First-principles data

aqueous Ge–Ge bond scission in the Ge model cluster Ge(GeH3)(OH)2–GeH3 by HCl, direct reaction with 1 M pre-associated etchant without forming an adduct, 3 extra explicit solvent waters / r²SCAN-D4/SMD//B3LYP-D4 (remark: this method missed its lab check; in ωB97M-V/SMD it lies below a neighboring minimum, so is no barrier from that side) / free energy of the second transition state (2 hydrogen transfers) with respect to the isolated reactants at 25 °C: 109.0 kJ/mol
single Ti-for-Si substitution 3.1 Å beneath the terminating Ni layer of δ-Ni2Si(100), indexed with b < a < c / rev-vdW-DF2 (remark: this method missed its lab check on pure metals; the clean slab may be magnetic) / E_f(Ti_Si) with respect to solid Ti and Si: 0.60 eV